the aqueous oxidation of the Si-Si bond of SiH2-SiH2 in the ring SiH2(SiH2)4 (a cluster model of amorphous silicon) by HO2⁻ (3 additional explicit waters, etchant concentration 1 mol L⁻¹, via a stepwise oxidation mechanism, not the lowest route located) was studied in ωB97M-V/SMD//B3LYP-D4 (remark: this method missed its lab check), where its effective activation Gibbs energy at 25 °C (maximum rise above the lowest preceding minimum, reactants included) equals 52.6 kJ mol⁻¹.